Li-Er-In compound LiEr3In4 (space group P4/mmm); r2SCAN+rVV10; V/N 23.3 A^3/atom
Be2Si2As3P (space group C2); r2SCAN meta-GGA; V/N 18.3 A^3/atom
TiCoSi (space group P-62m); r2SCAN meta-GGA; V/N 12.8 A^3/atom
Er2TeSe2 (space group Immm); r2SCAN+rVV10; V/N 30.6 A^3/atom